| Formula | Symmetry | System | Theory | Result |
|---|---|---|---|---|
| monoclinic YO(OH) | - | - | r²SCAN | O–H nearest-neighbor distance 0.96 angstrom; Y–O nearest-neighbor distance 2.27 angstrom |
| YPd3S4 | Pm-3n | - | r²SCAN | Y phonon band center 95 cm^-1; Pd phonon band center 135 cm^-1; S phonon band center 268 cm^-1 |
| Ba3Si2P4 | C2/c | - | r²SCAN+rVV10 | mean atomic volume 28.2 A^3/atom |
| Ba2ZnAs2 | Ibam | for T = 300 K | r²SCAN+rVV10 | phonon frequency below which 50% of the heat is carried for a grain size of 100 nm 42 cm^-1; phonon frequency below which 90% of the heat is carried for a grain size of 100 nm 103 cm^-1 |